Simulation summary

RPBE//r²SCAN+rVV10 run on initially bare Al(110), after adsorbing 8.9 Cl per nm², reaction 1/2 Cl2(g) → Cl(surface), 0.90 nm² cell (remark: r2SCAN+rVV10 missed its lab check; a rebuilt layer, which a real surface needn't reach) finished: mean differential reaction energy over the range from zero to this coverage = -2.01 eV, interval-averaged reaction energy (coverage from 6.7/nm² to the current coverage) = -2.02 eV
transition-state theory on optB88-vdW//r²SCAN+rVV10 run on amorphous Al2O3 with 7.2 OH/nm², reaction [C2H5O]* + Mo(NtBu)2(NMe2)2 → NMe2* + [C2H5O]Mo(NtBu)2(NMe2) (Mo(NtBu)2(NMe2)2 = bis(tert-butylimido)bis(dimethylamido)molybdenum) at a full inhibitor layer of ethanol (bound by EtOH + OH* → C2H5O* + H2O; 5.4 per nm²), 1.11 nm² cell, gas at 10 Pa (remark: not checked against measurements; in the adsorbed product the ligand only bridges to the surface; one patch of a glass that a learned potential made; the slab has a lower form; with estimated vibrations) finished: common logarithm of k_des in s⁻¹ for the volatile product at 250 °C = 11.6